Relaxed structures from a DFT study of N on Si's site at the 90° Shockley partial in Si (Fd-3m)

They can include metastable forms and reference structures, such as a clean host or a free molecule. Learned potentials proposed many of the starting structures, and made any amorphous part.

The defect in the dipole's cell (NSi575, net moment 1 μB), relaxed in r2SCAN:
576
Lattice="18.8433 -18.9121 -0.0004 21.0148 18.9121 -0.0003 0 0 15.3992" pbc="T T T"
Si 16.46 -12.99 0.043
Si 23.088 -12.988 0.044
Si 18.674 -12.203 0.038
Si 25.259 -12.148 0.038
Si 11.93 -9.856 0.029
Si 7.474 -6.665 0.05
Si 9.704 -5.793 0.045
Si 28.452 2.527 0.015
Si 30.726 5.778 0.039
Si 32.954 6.657 0.044
Si 26.259 9.037 0.001
Si 28.495 9.846 0.031
Si 15.164 12.176 0.029
Si 21.754 12.204 0.034
Si 17.341 13.002 0.034
Si 23.971 12.988 0.045
Si 21.011 -16.153 0.097
Si 16.563 -15.35 0.081
Si 9.694 -3.375 0.066
Si 31.795 -2.858 0.064
Si 5.067 -2.753 0.105
Si 28.187 0.105 0.102
Si 35.368 2.758 0.089
Si 8.649 2.899 0.127
Si 30.749 3.36 0.064
Si 4.344 3.57 0.099
Si 23.872 15.35 0.087
Si 17.243 15.354 0.079
Si 19.42 16.16 0.089
Si 31.494 -0.558 0.216
Si 37.949 -0.394 0.18
Si 2.483 0.4 0.186
Si 35.69 0.402 0.224
Si 4.74 -0.396 0.256
Si 9.091 0.62 0.53
Si 11.361 0.631 1.423
N 28.466 -0.707 1.733
Si 15.743 -0.394 1.692
Si 24.642 0.384 1.719
Si 13.146 -3.475 1.823
Si 19.886 -3.546 1.832
Si 26.443 -3.546 1.834
Si 15.445 -2.74 1.82
Si 22.119 -2.743 1.827
Si 28.556 -2.526 1.81
Si 22.386 -0.394 1.767
Si 18.006 0.394 1.757
Si 18.285 2.743 1.817
Si 24.97 2.728 1.832
Si 11.777 2.914 1.783
Si 20.523 3.545 1.832
Si 27.273 3.469 1.844
Si 13.99 3.605 1.802
Si 14.05 5.946 1.841
Si 15.292 -9.843 1.927
Si 21.952 -9.838 1.919
Si 28.518 -9.788 1.867
Si 17.523 -9.058 1.917
Si 24.148 -9.022 1.911
Si 30.72 -6.754 1.861
Si 17.552 -6.694 1.876
Si 24.168 -6.674 1.875
Si 32.901 -5.959 1.949
Si 13.082 -5.857 1.878
Si 19.784 -5.905 1.87
Si 26.377 -5.892 1.858
Si 27.342 5.848 1.892
Si 20.631 5.904 1.868
Si 16.259 6.707 1.864
Si 22.866 6.69 1.88
Si 9.686 6.806 1.861
Si 16.279 9.051 1.902
Si 22.899 9.054 1.917
Si 11.894 9.836 1.864
Si 25.133 9.831 1.93
Si 18.477 9.853 1.914
Si 17.699 -16.144 2.015
Si 19.896 -15.35 2.014
Si 13.093 -13.023 1.974
Si 19.791 -12.993 1.968
Si 15.319 -12.214 1.962
Si 21.988 -12.194 1.962
Si 10.813 -9.033 1.955
Si 10.825 -6.627 1.958
Si 6.318 -5.894 1.98
Si 32.841 -3.624 2.005
Si 6.245 -3.52 2.018
Si 34.977 -2.755 2.005
Si 8.465 -2.652 2.028
Si 31.972 2.664 2.007
Si 5.441 2.768 2.035
Si 34.192 3.518 2.005
Si 7.569 3.663 2.04
Si 7.509 5.996 1.968
Si 29.6 6.613 1.953
Si 29.611 9.021 1.955
Si 18.439 12.208 1.954
Si 25.108 12.205 1.965
Si 20.639 12.998 1.964
Si 20.533 15.354 2.007
Si 22.731 16.145 2.019
Si 1.413 -0.405 2.104
Si 34.534 -0.421 2.126
Si 39.019 0.407 2.096
Si 5.807 0.419 2.205
Si 32.198 0.308 2.263
Si 8.088 -0.312 2.389
Si 27.942 0.11 3.281
Si 12.376 -0.303 3.419
Si 25.658 -0.427 3.639
Si 14.669 0.41 3.593
Si 29.613 -5.954 3.736
Si 29.602 -3.617 3.679
Si 25.373 -2.763 3.742
Si 12.023 -2.646 3.74
Si 19.074 -0.402 3.693
Si 21.327 0.404 3.702
Si 28.394 2.51 3.683
Si 14.997 2.755 3.719
Si 17.221 3.54 3.746
Si 10.775 3.763 3.734
Si 18.633 -9.848 3.846
Si 25.228 -9.816 3.838
Si 14.164 -9.056 3.847
Si 20.847 -9.056 3.839
Si 27.424 -9.036 3.794
Si 14.192 -6.673 3.808
Si 20.87 -6.7 3.8
Si 27.422 -6.713 3.777
Si 16.446 -5.905 3.797
Si 23.081 -5.899 3.795
Si 23.165 -3.55 3.761
Si 16.543 -3.54 3.753
Si 18.804 -2.754 3.755
Si 21.606 2.754 3.755
Si 23.87 3.535 3.759
Si 17.324 5.897 3.785
Si 23.972 5.898 3.8
Si 10.78 6.069 3.773
Si 19.54 6.696 3.798
Si 26.228 6.66 3.817
Si 12.996 6.756 3.771
Si 12.994 9.08 3.788
Si 19.57 9.055 3.834
Si 15.194 9.847 3.828
Si 21.787 9.843 3.847
Si 21.011 -16.155 3.947
Si 16.555 -15.356 3.932
Si 16.454 -12.996 3.892
Si 23.086 -12.99 3.893
Si 18.669 -12.208 3.886
Si 25.258 -12.152 3.886
Si 11.925 -9.863 3.878
Si 7.475 -6.666 3.899
Si 9.704 -5.793 3.895
Si 9.695 -3.376 3.916
Si 31.766 -2.866 3.947
Si 35.357 2.752 3.94
Si 30.712 3.341 3.89
Si 4.343 3.568 3.949
Si 30.708 5.766 3.887
Si 32.942 6.645 3.893
Si 26.257 9.042 3.854
Si 28.495 9.845 3.88
Si 15.158 12.183 3.868
Si 21.754 12.204 3.884
Si 17.335 13.006 3.88
Si 23.971 12.987 3.895
Si 23.871 15.349 3.936
Si 17.232 15.36 3.927
Si 19.413 16.159 3.935
Si 5.067 -2.754 3.955
Si 37.911 -0.399 4.004
Si 2.483 0.398 4.035
Si 35.63 0.389 4.041
Si 8.65 2.899 3.977
Si 4.741 -0.397 4.106
Si 31.281 -0.599 4.309
Si 9.095 0.62 4.38
Si 29.017 -0.638 5.219
Si 11.364 0.632 5.274
Si 15.742 -0.392 5.547
Si 22.392 -0.394 5.628
Si 18.006 0.394 5.614
Si 24.645 0.399 5.59
Si 11.778 2.915 5.633
Si 27.289 3.402 5.645
Si 28.519 -9.788 5.714
Si 17.553 -6.695 5.727
Si 24.157 -6.696 5.722
Si 30.712 -6.73 5.679
Si 13.081 -5.858 5.728
Si 19.784 -5.904 5.722
Si 26.362 -5.923 5.7
Si 26.422 -3.587 5.663
Si 13.145 -3.475 5.674
Si 19.886 -3.545 5.687
Si 28.64 -2.904 5.653
Si 15.444 -2.739 5.672
Si 22.119 -2.742 5.684
Si 18.285 2.743 5.669
Si 24.97 2.735 5.68
Si 20.523 3.545 5.685
Si 13.991 3.605 5.653
Si 27.348 5.805 5.714
Si 14.051 5.946 5.691
Si 20.631 5.904 5.719
Si 16.259 6.708 5.713
Si 22.867 6.689 5.731
Si 9.687 6.807 5.709
Si 16.277 9.054 5.748
Si 11.891 9.854 5.698
Si 13.09 -13.023 5.823
Si 19.786 -12.998 5.817
Si 15.317 -12.214 5.811
Si 21.983 -12.201 5.811
Si 15.292 -9.843 5.776
Si 21.944 -9.847 5.768
Si 17.523 -9.058 5.766
Si 10.811 -9.036 5.804
Si 24.14 -9.039 5.76
Si 10.824 -6.629 5.807
Si 32.906 -5.97 5.799
Si 6.319 -5.895 5.829
Si 7.51 5.997 5.816
Si 29.594 6.607 5.801
Si 29.608 9.016 5.804
Si 22.899 9.053 5.767
Si 25.133 9.833 5.782
Si 18.476 9.853 5.762
Si 18.436 12.209 5.8
Si 25.108 12.205 5.816
Si 20.637 12.998 5.813
Si 17.695 -16.148 5.862
Si 19.893 -15.354 5.862
Si 32.845 -3.641 5.86
Si 6.246 -3.522 5.866
Si 34.978 -2.757 5.862
Si 8.466 -2.652 5.877
Si 1.399 -0.408 5.943
Si 38.994 0.401 5.927
Si 31.952 2.655 5.855
Si 5.443 2.768 5.883
Si 34.176 3.518 5.852
Si 7.57 3.664 5.888
Si 20.531 15.355 5.854
Si 22.73 16.143 5.867
Si 34.595 -0.413 6.012
Si 5.813 0.42 6.051
Si 8.091 -0.313 6.237
Si 32.309 0.317 6.178
Si 12.375 -0.302 7.271
Si 28.043 0.305 7.278
Si 14.669 0.413 7.448
Si 19.082 -0.401 7.549
Si 25.753 -0.405 7.469
Si 27.42 -9.046 7.644
Si 20.88 -6.693 7.65
Si 27.42 -6.727 7.627
Si 29.638 -6.048 7.625
Si 16.448 -5.903 7.647
Si 23.094 -5.89 7.643
Si 29.646 -3.748 7.597
Si 16.546 -3.539 7.605
Si 23.197 -3.534 7.606
Si 18.806 -2.752 7.608
Si 25.42 -2.746 7.585
Si 12.022 -2.646 7.59
Si 21.339 0.404 7.563
Si 28.402 2.638 7.595
Si 14.996 2.76 7.573
Si 21.613 2.754 7.607
Si 17.222 3.54 7.598
Si 23.878 3.537 7.615
Si 10.774 3.764 7.584
Si 17.324 5.898 7.635
Si 10.779 6.07 7.623
Si 19.541 6.694 7.649
Si 12.993 6.763 7.615
Si 12.99 9.089 7.629
Si 16.457 -12.993 7.741
Si 23.084 -12.994 7.742
Si 18.672 -12.205 7.736
Si 25.256 -12.158 7.736
Si 11.929 -9.855 7.728
Si 18.637 -9.844 7.696
Si 25.224 -9.825 7.688
Si 14.167 -9.052 7.697
Si 20.851 -9.051 7.688
Si 7.474 -6.667 7.748
Si 14.194 -6.67 7.658
Si 9.704 -5.794 7.744
Si 30.719 5.785 7.74
Si 23.975 5.897 7.652
Si 26.238 6.635 7.654
Si 32.949 6.658 7.743
Si 26.262 9.025 7.696
Si 19.571 9.053 7.684
Si 15.194 9.841 7.677
Si 21.789 9.84 7.697
Si 28.495 9.843 7.729
Si 15.161 12.174 7.719
Si 21.754 12.201 7.732
Si 17.337 13.002 7.73
Si 23.972 12.982 7.747
Si 21.011 -16.156 7.793
Si 16.556 -15.353 7.779
Si 9.694 -3.376 7.766
Si 31.774 -2.887 7.805
Si 5.068 -2.756 7.802
Si 35.358 2.755 7.788
Si 8.649 2.9 7.826
Si 30.731 3.371 7.753
Si 4.343 3.565 7.797
Si 23.873 15.345 7.785
Si 17.239 15.354 7.778
Si 19.417 16.158 7.786
Si 4.743 -0.398 7.946
Si 37.939 -0.397 7.866
Si 2.486 0.398 7.869
Si 35.675 0.397 7.914
Si 31.324 -0.611 8.192
Si 9.091 0.62 8.23
Si 11.359 0.633 9.124
Si 29.075 -0.616 9.163
Si 15.748 -0.392 9.398
Si 24.711 0.394 9.435
Si 26.368 -5.923 9.55
Si 26.432 -3.586 9.517
Si 13.146 -3.473 9.524
Si 19.901 -3.541 9.534
Si 28.646 -2.895 9.495
Si 15.445 -2.738 9.522
Si 22.139 -2.737 9.529
Si 22.437 -0.391 9.476
Si 18.015 0.395 9.469
Si 18.291 2.745 9.521
Si 24.985 2.739 9.534
Si 11.775 2.917 9.484
Si 20.531 3.543 9.539
Si 27.287 3.458 9.542
Si 13.986 3.616 9.503
Si 14.043 5.961 9.544
Si 15.295 -9.84 9.626
Si 21.947 -9.844 9.618
Si 28.518 -9.792 9.567
Si 17.526 -9.055 9.616
Si 24.143 -9.037 9.609
Si 30.733 -6.779 9.564
Si 17.558 -6.691 9.576
Si 24.163 -6.693 9.571
Si 13.082 -5.855 9.578
Si 19.791 -5.901 9.57
Si 27.347 5.838 9.588
Si 20.636 5.902 9.571
Si 16.257 6.707 9.563
Si 22.873 6.685 9.585
Si 9.685 6.804 9.561
Si 16.277 9.05 9.599
Si 22.902 9.049 9.619
Si 11.9 9.819 9.566
Si 25.141 9.811 9.635
Si 18.475 9.851 9.611
Si 18.439 12.204 9.649
Si 17.702 -16.143 9.709
Si 19.898 -15.35 9.71
Si 13.095 -13.019 9.672
Si 19.79 -12.994 9.666
Si 15.321 -12.211 9.661
Si 21.987 -12.199 9.661
Si 10.814 -9.03 9.655
Si 10.826 -6.625 9.658
Si 32.915 -5.981 9.653
Si 6.318 -5.898 9.679
Si 32.861 -3.65 9.713
Si 6.244 -3.522 9.716
Si 34.991 -2.76 9.716
Si 8.463 -2.653 9.726
Si 31.965 2.652 9.71
Si 5.44 2.766 9.733
Si 34.185 3.522 9.702
Si 7.568 3.661 9.739
Si 7.508 5.993 9.667
Si 29.601 6.619 9.655
Si 29.611 9.024 9.656
Si 25.112 12.192 9.667
Si 20.639 12.995 9.661
Si 20.538 15.351 9.701
Si 22.736 16.143 9.714
Si 1.429 -0.406 9.787
Si 39.045 0.41 9.767
Si 34.625 -0.413 9.871
Si 5.803 0.417 9.901
Si 8.085 -0.313 10.087
Si 32.338 0.311 10.052
Si 12.371 -0.302 11.118
Si 25.803 -0.403 11.34
Si 28.113 0.294 11.267
Si 14.664 0.413 11.291
Si 29.651 -3.732 11.444
Si 25.433 -2.741 11.44
Si 12.021 -2.646 11.44
Si 19.104 -0.401 11.399
Si 21.373 0.399 11.415
Si 14.995 2.76 11.417
Si 17.22 3.542 11.445
Si 10.773 3.765 11.435
Si 18.642 -9.839 11.546
Si 25.226 -9.822 11.539
Si 14.171 -9.048 11.547
Si 20.856 -9.047 11.538
Si 27.421 -9.042 11.495
Si 14.197 -6.667 11.507
Si 20.886 -6.688 11.499
Si 27.423 -6.722 11.48
Si 29.64 -6.035 11.479
Si 16.451 -5.9 11.496
Si 23.1 -5.885 11.492
Si 16.55 -3.537 11.452
Si 23.208 -3.529 11.456
Si 18.814 -2.75 11.454
Si 28.419 2.638 11.468
Si 21.624 2.751 11.461
Si 23.891 3.527 11.473
Si 17.323 5.899 11.484
Si 23.981 5.89 11.508
Si 10.777 6.071 11.476
Si 26.247 6.621 11.539
Si 19.54 6.696 11.497
Si 12.99 6.767 11.481
Si 12.987 9.095 11.509
Si 19.57 9.055 11.533
Si 15.196 9.836 11.53
Si 21.788 9.842 11.546
Si 21.01 -16.155 11.645
Si 16.568 -15.344 11.629
Si 16.465 -12.985 11.59
Si 23.085 -12.993 11.593
Si 18.678 -12.199 11.585
Si 25.256 -12.156 11.586
Si 11.932 -9.85 11.578
Si 7.473 -6.667 11.6
Si 9.703 -5.794 11.595
Si 9.692 -3.376 11.616
Si 35.375 2.764 11.634
Si 30.744 3.383 11.603
Si 4.343 3.566 11.648
Si 30.726 5.794 11.59
Si 32.956 6.664 11.593
Si 26.266 9.016 11.564
Si 28.496 9.843 11.583
Si 15.167 12.166 11.571
Si 21.754 12.203 11.583
Si 17.343 12.996 11.581
Si 23.972 12.984 11.593
Si 17.252 15.346 11.626
Si 23.872 15.348 11.634
Si 19.428 16.155 11.632
Si 31.787 -2.887 11.65
Si 5.067 -2.754 11.654
Si 37.996 -0.394 11.694
Si 2.482 0.398 11.731
Si 35.766 0.415 11.722
Si 8.648 2.9 11.677
Si 4.739 -0.397 11.804
Si 31.351 -0.615 12.057
Si 9.089 0.62 12.08
Si 11.358 0.632 12.973
Si 29.136 -0.611 13.209
Si 15.742 -0.392 13.239
Si 28.651 -2.886 13.349
Si 22.462 -0.396 13.34
Si 18.006 0.395 13.304
Si 24.754 0.378 13.308
Si 11.776 2.914 13.333
Si 28.518 -9.782 13.421
Si 17.56 -6.688 13.426
Si 24.164 -6.691 13.422
Si 13.081 -5.856 13.427
Si 19.793 -5.899 13.42
Si 26.368 -5.915 13.401
Si 26.434 -3.578 13.378
Si 13.145 -3.474 13.372
Si 19.9 -3.54 13.382
Si 15.444 -2.739 13.368
Si 22.138 -2.738 13.377
Si 18.286 2.745 13.366
Si 24.997 2.722 13.397
Si 27.319 3.37 13.449
Si 20.525 3.545 13.382
Si 13.989 3.605 13.352
Si 14.049 5.946 13.393
Si 20.632 5.905 13.418
Si 16.258 6.708 13.414
Si 22.868 6.688 13.431
Si 9.687 6.811 13.413
Si 11.887 9.869 13.437
Si 13.108 -13.005 13.522
Si 19.79 -12.994 13.517
Si 15.331 -12.202 13.511
Si 21.987 -12.198 13.512
Si 15.3 -9.833 13.476
Si 21.948 -9.843 13.468
Si 17.53 -9.051 13.466
Si 10.813 -9.034 13.506
Si 24.144 -9.034 13.459
Si 30.708 -6.71 13.452
Si 10.825 -6.627 13.508
Si 32.918 -5.985 13.502
Si 6.318 -5.895 13.529
Si 31.99 2.681 13.55
Si 27.364 5.784 13.471
Si 7.51 5.999 13.519
Si 29.602 6.61 13.51
Si 29.61 9.018 13.508
Si 16.279 9.052 13.453
Si 22.9 9.052 13.467
Si 25.134 9.83 13.481
Si 18.478 9.851 13.463
Si 18.441 12.205 13.503
Si 25.108 12.204 13.514
Si 20.64 12.998 13.514
Si 17.701 -16.144 13.563
Si 19.897 -15.351 13.562
Si 32.869 -3.664 13.551
Si 6.244 -3.521 13.567
Si 35 -2.765 13.554
Si 8.464 -2.652 13.577
Si 39.02 0.406 13.642
Si 5.441 2.769 13.584
Si 34.204 3.541 13.551
Si 7.569 3.665 13.59
Si 20.536 15.355 13.556
Si 22.734 16.145 13.567
Si 1.414 -0.405 13.653
Si 34.75 -0.406 13.658
Si 5.806 0.42 13.754
Si 32.535 0.371 13.766
Si 8.086 -0.313 13.938
Si 12.373 -0.303 14.967
Si 14.668 0.41 15.14
Si 19.078 -0.401 15.235
Si 25.818 -0.438 15.236
Si 21.335 0.403 15.241
Si 27.426 -9.026 15.347
Si 27.424 -6.7 15.336
Si 16.448 -5.902 15.344
Si 23.092 -5.892 15.342
Si 16.546 -3.539 15.299
Si 23.186 -3.541 15.307
Si 18.807 -2.752 15.3
Si 25.405 -2.759 15.3
Si 12.022 -2.646 15.289
Si 14.996 2.755 15.268
Si 21.61 2.753 15.303
Si 17.22 3.54 15.294
Si 23.875 3.532 15.312
Si 10.774 3.763 15.284
Si 17.323 5.897 15.334
Si 10.779 6.069 15.323
Si 19.54 6.696 15.347
Si 12.994 6.757 15.321
Si 12.994 9.081 15.343
Si 18.638 -9.843 15.397
Si 25.23 -9.811 15.39
Si 14.168 -9.051 15.397
Si 20.852 -9.051 15.388
Si 14.195 -6.67 15.357
Si 20.879 -6.694 15.35
Si 29.61 -5.922 15.379
Si 29.603 -3.573 15.369
Si 23.974 5.896 15.352
Si 26.232 6.651 15.367
Si 19.571 9.055 15.384
Si 15.196 9.842 15.383
Si 21.787 9.843 15.396
